SrNiF6 in R-3 | r2SCAN+U | Pugh ratio (K/G) 2.80 | longitudinal sound velocity v_L 3.28 km s⁻¹ | transverse acoustic velocity 1.61 km s⁻¹ | average sound speed v_avg 1.81 km s⁻¹ | Debye temp. 227 K | minimum lattice thermal conductivity 0.64 W/(m·K)
LaNiPdGe2 in P4/nmm | r²SCAN (remark: metallic, and in good metals electrons carry most of the heat) | Pugh ratio (K/G) 2.29 | longitudinal sound velocity v_L 4.80 km s⁻¹ | transverse acoustic velocity 2.52 km s⁻¹ | average sound speed v_avg 2.82 km s⁻¹ | Debye temp. 320 K | minimum lattice thermal conductivity 0.79 W/(m·K)
AsHfNb2 in Cmcm, orthorhombic | r²SCAN (remark: metallic, and in good metals electrons carry most of the heat) | Pugh ratio (K/G) 1.95 | longitudinal sound velocity v_L 5.36 km s⁻¹ | transverse acoustic velocity 2.96 km s⁻¹ | average sound speed v_avg 3.29 km s⁻¹ | Debye temp. 372 K | minimum lattice thermal conductivity 0.90 W/(m·K)
CuP2Se in Pbca | r2SCAN+rVV10 | Pugh ratio (K/G) 1.76 | longitudinal sound velocity v_L 4.36 km s⁻¹ | transverse acoustic velocity 2.48 km s⁻¹ | average sound speed v_avg 2.75 km s⁻¹ | Debye temp. 308 K | minimum lattice thermal conductivity 0.73 W/(m·K)
Rh4Sb3Si in Pm, monoclinic | r²SCAN (remark: metallic, and in good metals electrons carry most of the heat) | Pugh ratio (K/G) 2.33 | longitudinal sound velocity v_L 5.03 km s⁻¹ | transverse acoustic velocity 2.63 km s⁻¹ | average sound speed v_avg 2.94 km s⁻¹ | Debye temp. 337 K | minimum lattice thermal conductivity 0.85 W/(m·K)
HfTe in P-6m2 | r²SCAN (remark: metallic, and in good metals electrons carry most of the heat) | Pugh ratio (K/G) 1.77 | longitudinal sound velocity v_L 4.18 km s⁻¹ | transverse acoustic velocity 2.37 km s⁻¹ | average sound speed v_avg 2.64 km s⁻¹ | Debye temp. 274 K | minimum lattice thermal conductivity 0.61 W/(m·K)
CaP2Sn2 in R-3m, rhombohedral | r2SCAN+rVV10 (remark: metallic, and in good metals electrons carry most of the heat) | Pugh ratio (K/G) 1.42 | longitudinal sound velocity v_L 4.72 km s⁻¹ | transverse acoustic velocity 2.84 km s⁻¹ | average sound speed v_avg 3.14 km s⁻¹ | Debye temp. 324 K | minimum lattice thermal conductivity 0.69 W/(m·K)
Pd5Sn in Cmmm, orthorhombic | r²SCAN (remark: metallic, and in good metals electrons carry most of the heat) | Pugh ratio (K/G) 3.51 | longitudinal sound velocity v_L 4.54 km s⁻¹ | transverse acoustic velocity 2.06 km s⁻¹ | average sound speed v_avg 2.33 km s⁻¹ | Debye temp. 277 K | minimum lattice thermal conductivity 0.77 W/(m·K)
Mn3Ni2O24P6Sb in P1, triclinic | r2SCAN+U | Pugh ratio (K/G) 3.69 | longitudinal sound velocity v_L 7.02 km s⁻¹ | transverse acoustic velocity 3.13 km s⁻¹ | average sound speed v_avg 3.54 km s⁻¹ | Debye temp. 459 K | minimum lattice thermal conductivity 1.4 W/(m·K)
Ba3PdZn in P21/m, monoclinic | r²SCAN (remark: metallic, and in good metals electrons carry most of the heat) | Pugh ratio (K/G) 2.54 | longitudinal sound velocity v_L 2.21 km s⁻¹ | transverse acoustic velocity 1.12 km s⁻¹ | average sound speed v_avg 1.26 km s⁻¹ | Debye temp. 112 K | minimum lattice thermal conductivity 0.22 W/(m·K)
CuLaSi3Sr in Fmmm, orthorhombic | r²SCAN (remark: metallic, and in good metals electrons carry most of the heat) | Pugh ratio (K/G) 1.32 | longitudinal sound velocity v_L 5.83 km s⁻¹ | transverse acoustic velocity 3.58 km s⁻¹ | average sound speed v_avg 3.95 km s⁻¹ | Debye temp. 420 K | minimum lattice thermal conductivity 0.92 W/(m·K)
N4NbSc3 in Cmmm, orthorhombic | r²SCAN (remark: metallic, and in good metals electrons carry most of the heat) | Pugh ratio (K/G) 1.34 | longitudinal sound velocity v_L 9.54 km s⁻¹ | transverse acoustic velocity 5.84 km s⁻¹ | average sound speed v_avg 6.45 km s⁻¹ | Debye temp. 861 K | minimum lattice thermal conductivity 2.4 W/(m·K)
AuCs3Ge4 in Pmmn, orthorhombic | r²SCAN | Pugh ratio (K/G) 1.98 | longitudinal sound velocity v_L 2.49 km s⁻¹ | transverse acoustic velocity 1.37 km s⁻¹ | average sound speed v_avg 1.52 km s⁻¹ | Debye temp. 136 K | minimum lattice thermal conductivity 0.26 W/(m·K)
InPd5Si in P4/mmm, tetragonal | r²SCAN (remark: metallic, and in good metals electrons carry most of the heat) | Pugh ratio (K/G) 2.87 | longitudinal sound velocity v_L 4.90 km s⁻¹ | transverse acoustic velocity 2.39 km s⁻¹ | average sound speed v_avg 2.69 km s⁻¹ | Debye temp. 320 K | minimum lattice thermal conductivity 0.86 W/(m·K)
Al3AuLa3 in C2/m, monoclinic | r²SCAN (remark: metallic, and in good metals electrons carry most of the heat) | Pugh ratio (K/G) 2.48 | longitudinal sound velocity v_L 3.56 km s⁻¹ | transverse acoustic velocity 1.82 km s⁻¹ | average sound speed v_avg 2.04 km s⁻¹ | Debye temp. 203 K | minimum lattice thermal conductivity 0.45 W/(m·K)
Al6CaY in Pmm2, orthorhombic | r²SCAN (remark: metallic, and in good metals electrons carry most of the heat) | Pugh ratio (K/G) 1.66 | longitudinal sound velocity v_L 6.25 km s⁻¹ | transverse acoustic velocity 3.61 km s⁻¹ | average sound speed v_avg 4.01 km s⁻¹ | Debye temp. 438 K | minimum lattice thermal conductivity 1.0 W/(m·K)
Ba4I6O in P63mc, hexagonal | r2SCAN+rVV10 | Pugh ratio (K/G) 2.25 | longitudinal sound velocity v_L 2.84 km s⁻¹ | transverse acoustic velocity 1.50 km s⁻¹ | average sound speed v_avg 1.68 km s⁻¹ | Debye temp. 147 K | minimum lattice thermal conductivity 0.28 W/(m·K)
Sc4Ni2RhZn in R-3m | r²SCAN (remark: metallic, and in good metals electrons carry most of the heat) | Pugh ratio (K/G) 2.27 | longitudinal sound velocity v_L 5.53 km s⁻¹ | transverse acoustic velocity 2.91 km s⁻¹ | average sound speed v_avg 3.25 km s⁻¹ | Debye temp. 380 K | minimum lattice thermal conductivity 0.97 W/(m·K)
AuNScZr2 in P4/mmm, tetragonal | r²SCAN (remark: metallic, and in good metals electrons carry most of the heat) | Pugh ratio (K/G) 1.61 | longitudinal sound velocity v_L 5.86 km s⁻¹ | transverse acoustic velocity 3.42 km s⁻¹ | average sound speed v_avg 3.79 km s⁻¹ | Debye temp. 437 K | minimum lattice thermal conductivity 1.1 W/(m·K)
MnPt5Zn4 in P4/mmm, tetragonal | r²SCAN (remark: metallic, and in good metals electrons carry most of the heat) | Pugh ratio (K/G) 2.58 | longitudinal sound velocity v_L 4.42 km s⁻¹ | transverse acoustic velocity 2.23 km s⁻¹ | average sound speed v_avg 2.50 km s⁻¹ | Debye temp. 307 K | minimum lattice thermal conductivity 0.84 W/(m·K)
FeO8P2W in P21/m, monoclinic | r2SCAN+U | Pugh ratio (K/G) 1.60 | longitudinal sound velocity v_L 4.61 km s⁻¹ | transverse acoustic velocity 2.69 km s⁻¹ | average sound speed v_avg 2.98 km s⁻¹ | Debye temp. 388 K | minimum lattice thermal conductivity 1.1 W/(m·K)
GdCrO4 in I4122 | r2SCAN+U | Pugh ratio (K/G) 2.88 | longitudinal sound velocity v_L 5.91 km s⁻¹ | transverse acoustic velocity 2.88 km s⁻¹ | average sound speed v_avg 3.23 km s⁻¹ | Debye temp. 403 K | minimum lattice thermal conductivity 1.1 W/(m·K)
CrNi6Sn in P4/mmm | r²SCAN (remark: metallic, and in good metals electrons carry most of the heat) | Pugh ratio (K/G) 2.20 | longitudinal sound velocity v_L 5.76 km s⁻¹ | transverse acoustic velocity 3.06 km s⁻¹ | average sound speed v_avg 3.42 km s⁻¹ | Debye temp. 448 K | minimum lattice thermal conductivity 1.3 W/(m·K)
Ag2AlSc4Zn in R-3m, rhombohedral | r²SCAN (remark: metallic, and in good metals electrons carry most of the heat) | Pugh ratio (K/G) 2.41 | longitudinal sound velocity v_L 5.06 km s⁻¹ | transverse acoustic velocity 2.62 km s⁻¹ | average sound speed v_avg 2.93 km s⁻¹ | Debye temp. 323 K | minimum lattice thermal conductivity 0.79 W/(m·K)